Simulation summary

Al4CuEu2Pt [Amm2] by HSE => density of states within about 0.2 eV of the Fermi level 0.398 states/eV per atom, spin polarisation near the Fermi level -0.56 %, largest spin moment on one atom 6.981 μB
MgRh3Y3Zn2 [Amm2] by HSE => density of states within about 0.2 eV of the Fermi level 0.409 states/eV per atom
ScCoZn [Imma], +2% biaxial strain in the (100) plane by r²SCAN => density of states within about 0.2 eV of the Fermi level 0.609 states/eV per atom, energy relative to the unstrained cell 6.915 meV/atom, mean in-plane stress, positive in tension 3.930 GPa
CoAu2Sn4 [C2/m] by r²SCAN => density of states within about 0.2 eV of the Fermi level 0.436 states/eV per atom
Ir5Ni3 [Cmmm] by WC => density of states within about 0.2 eV of the Fermi level 1.623 states/eV per atom
TiCr5Ga2 [P-4m2] by rev-vdW-DF2 => density of states within about 0.2 eV of the Fermi level 0.805 states/eV per atom
Ni4Rh [I4/mmm] by HSE => density of states within about 0.2 eV of the Fermi level 0.436 states/eV per atom, spin polarisation near the Fermi level -49.70 %, largest spin moment on one atom 1.113 μB
KOsOBr4 [C2/m], -2.4% uniaxial strain along [001], other dimensions held by MS-PBEl => density of states within about 0.2 eV of the Fermi level 0.916 states/eV per atom
LaNd2OSn [P4/mmm], +2% equibiaxial strain in (001) by r²SCAN (remark: doubtful: the cells may be in different spin or electronic states, so their differences needn't come from the stated change) => density of states within about 0.2 eV of the Fermi level 1.373 states/eV per atom, spin polarisation near the Fermi level 67.46 %, largest spin moment on one atom 3.187 μB, energy relative to the unstrained cell 19.41 meV/atom
Sn3SSe2Te3 [P3m1] by LAK => density of states within about 0.2 eV of the Fermi level 0.125 states/eV per atom
AgInSb [I4mm] by LDA+SOC => density of states within about 0.2 eV of the Fermi level 0.463 states/eV per atom, mean Fermi velocity 7.842 10⁵ m/s
Ga3Mg3Ni2Pd [P-6], under uniaxial strain of +1% in the [11-20] direction by GGA-PBEsol => density of states within about 0.2 eV of the Fermi level 0.446 states/eV per atom, uniaxial stress, positive in tension 1.212 GPa
Hf4Ir2Co [R-3m] by r²SCAN => density of states within about 0.2 eV of the Fermi level 0.463 states/eV per atom, spin polarisation near the Fermi level 40.53 %, largest spin moment on one atom 1.451 μB
Zr2ScCo3 [Immm], on the lattice of Zr2ScRh3 by GGA-PBEsol => density of states within about 0.2 eV of the Fermi level 0.869 states/eV per atom
AuBaSiZn2 [I4mm] by GGA-PBEsol => density of states within about 0.2 eV of the Fermi level 0.369 states/eV per atom, shear modulus (Hill average) 34.26 GPa, Young's modulus (Hill average) 88.91 GPa, elastic constant C11 122.3 GPa, elastic constant C12 34.14 GPa, elastic constant C13 60.30 GPa
WFe2AuN [P4/mmm], on the lattice of CrFe2AuN by mBEEF => density of states within about 0.2 eV of the Fermi level 0.605 states/eV per atom, spin polarisation near the Fermi level -53.05 %, largest spin moment on one atom 2.633 μB
Pd4RhZn5 [P4/mmm], under uniaxial strain of +3% in the [001] direction by r²SCAN => density of states within about 0.2 eV of the Fermi level 0.334 states/eV per atom, energy relative to the unstrained cell 4.911 meV/atom, uniaxial stress, positive in tension 2.492 GPa
CuNiY [Pmma] by DFT-LDA => density of states within about 0.2 eV of the Fermi level 0.631 states/eV per atom
ordered PdGe0.5Si0.5 [P21] by r²SCAN => density of states within about 0.2 eV of the Fermi level 0.268 states/eV per atom
Al2BInP4 [Imm2] by N12 (remark: doubtful: the average over energy may be far from the value at the Fermi level itself, and can even change the other way) => density of states within about 0.2 eV of the Fermi level 0.368 states/eV per atom
bismuth telluride [C2/m], pressurized to 2 GPa by optPBE-vdW => density of states within about 0.2 eV of the Fermi level 0.076 states/eV per atom
Y3Rh2ZnIn3 [P-62m] by v2-sregTM => density of states within about 0.2 eV of the Fermi level 0.617 states/eV per atom
In2Ir3Sc2 [R3m] by r²SCAN => density of states within about 0.2 eV of the Fermi level 0.593 states/eV per atom
O6Sr2TiW [C2/m], under uniaxial strain of -2.4% in the [100] direction by HISS => density of states within about 0.2 eV of the Fermi level 0.246 states/eV per atom, energy relative to the unstrained cell 4.952 meV/atom, uniaxial stress, positive in tension -5.725 GPa